When CsRbGd2Se4 in P2/m, No. 10 is calculated with HSE06 (remark: doubtful: it includes the strain energy of another functional's geometry), the energy of mixing ΔE_mix (reference states: RbGdSe2 and CsGdSe2, both in space group R-3m) is 3.905 meV/atom.